* α-cristobalite SiO2(101) surface with 4.9 single silanol groups per nm², loss peak (mostly the O-H stretch of OH bonded to Al) in the infrared difference spectrum (after less before, reacting groups only, field normal to the surface, 20 cm-1 line width) of the step Al-O-H* + Hf(NMe2)4 → Al-O-Hf(NMe2)3* + HNMe2 (earlier: AlMe3 monomer binds at O-H and loses Me as CH4, then H2O replaces the grafted group's Me with OH, releasing CH4 (twice)), cell area 1.6 nm²: r2SCAN+rVV10 (remark: not checked against measurements; the product may have lower forms) decrease in IR intensity per cell (single-line equivalent, matched by peak height) 29 km/mol
* β-Si3N4(0001) with 6.0 NH2 and 6.0 NH per nm², loss peak (mostly the scissor of NH2 bonded to Si) in the infrared difference spectrum (after less before, reacting groups only, field normal to the surface, 20 cm-1 line width) of the step N-H* + N-Hf(NH2)3* → (N)2Hf(NH2)2* + NH3 (earlier: HfCl4 binds at N-H and loses Cl as HCl, then NH3 replaces the grafted group's Cl with NH2, releasing HCl (three times)), 1.5 nm² cell: r2SCAN+rVV10 (remark: not checked against measurements; the product may have lower forms) decrease in IR intensity per cell (single-line equivalent, matched by peak height) 83 km/mol